Q: What does PBEsol on HSE06 geometries give for a substitutional copper atom (CuSi) in diamond cubic Si (charge +1, spin 1, about C3v symmetry, nucleus: Si with 4 Si at 2.35 to 2.39 Å, 3.87 Å from the atom with the most spin, mean of 3 alike) (remark: the ground state is unsure; the isotropic part lacks core polarization)?
A: The isotropic hyperfine interaction with the ²⁹Si nucleus is -2.73 MHz and the b(²⁹Si) (A∥ = a + 2b) is -1.23 MHz.